| Crystal | System | Theory | Remark | Result |
|---|---|---|---|---|
| bare GaAs(110) | surface Ga atom (bonded to 3 As, and to Si of the adsorbate; 0.2 Å below the adsorbate-free surface's top heavy atom) beside the adsorbed product of the step Si2Cl6 → SiCl3* + SiCl3* (SiCl3 = trichlorosilyl), coverage 0.74 per nm² | r2SCAN on r2SCAN+rVV10 geometries | the product may have lower forms | Ga Bader charge (ground state) 0.61 e; net Bader charge of the core-ionized gallium atom, core-hole charge included 0.47 e |
| GaN (gallium(III) nitride) | gallium-site rhenium (Re_Ga), in the q = 0 charge state | DFT-r2SCAN | - | Bader charge of one Ga atom 5.0 Å from the defect center 1.61 e |